r2SCAN+D3(BJ)-ATM+SOC predicts that Mo substituting for Nb (site 3 of 7) in TiNb7Al4C4 [P3m1] (14.3% Mo) has a density of states within about 0.4 eV of the Fermi level of 0.369 states/eV per atom.